{"compound": "Fe1 Ge1 Ta1", "space_group": "P-62m", "method": "r2SCAN", "density of states within about 0.2 eV of the Fermi level [states/eV per atom]": 0.710, "shear modulus (Hill average) [GPa]": 106.3, "Young's modulus (Hill average) [GPa]": 277.3, "elastic constant C11 [GPa]": 362.2, "elastic constant C12 [GPa]": 161.3, "elastic constant C13 [GPa]": 181.9}
{"compound": "bct Sn", "space_group": "I4/mmm", "method": "HSE06", "density of states within about 0.2 eV of the Fermi level [states/eV per atom]": 0.473, "mean Fermi velocity [10⁵ m/s]": 17.02}
{"compound": "NbSn2S6", "space_group": "C2/m", "system": "sheet, 1 layer", "method": "r²SCAN+rVV10", "density of states within about 0.2 eV of the Fermi level [states/eV per atom]": 0.199}
{"compound": "(100) Mg1 Pt2 Sr1 Ti1 surface", "space_group": "I-4m2", "system": "8.5 Å film", "method": "MGGAC", "density of states within about 0.2 eV of the Fermi level [states/eV per atom]": 0.991}
{"compound": "(10-10) Mg3 Pd2 Ru1 Sn3 surface", "space_group": "P-62m", "system": "19.7 Å film", "method": "vdW-DF2", "remark": "doubtful", "density of states within about 0.2 eV of the Fermi level [states/eV per atom]": 0.479}
{"compound": "Ca2 Ga2 Mg2 Sr1", "space_group": "R-3m", "method": "PBEsol", "density of states within about 0.2 eV of the Fermi level [states/eV per atom]": 0.467, "shear modulus (Hill average) [GPa]": 23.15, "Young's modulus (Hill average) [GPa]": 55.49, "elastic constant C11 [GPa]": 72.38, "elastic constant C12 [GPa]": 21.10, "elastic constant C13 [GPa]": 15.73}
{"compound": "(010) Co2 Ni3 Pd1 surface", "space_group": "C2/m", "system": "11.4 Å film", "method": "PBEsol", "density of states within about 0.2 eV of the Fermi level [states/eV per atom]": 1.314, "spin polarisation near the Fermi level [%]": -74.27, "largest spin moment on one atom [μB]": 2.000}
{"compound": "(100) Fe2 Pt3 surface", "space_group": "Fdd2", "system": "6.9 Å film", "method": "HSE06", "density of states within about 0.2 eV of the Fermi level [states/eV per atom]": 0.259, "spin polarisation near the Fermi level [%]": -25.19, "largest spin moment on one atom [μB]": 3.705}